crystal & symmetry & method & remark & energy of mixing ΔE$_{mix}$ (reference states: ZnSe and ZnO, both in space group F$\bar{4}$3m) [meV per atom] \\
\hline
Zn2SeO & P-4m2 & PET-OMAD-S (machine-learned potential) & doubtful: the cell and its end members may not have kept one structure & 150.5 \\